With r2SCAN+rVV10//rev-vdW-DF2, we obtain for the reaction Ru(acac)2(CO)* → Ru(acac)(CO)* + acac* on Ru(10-15) (acac: acetylacetonate) (remark: this method puts whole depositions too far uphill) a reaction energy (each species adsorbed separately) of -0.96 eV.
Calculations on the step BBr* + H* → HBr* + B* on the (110) facet of Mo with r2SCAN+rVV10//rev-vdW-DF2 (remark: not checked against measurements) yield a reaction energy (each species adsorbed separately) of 1.76 eV.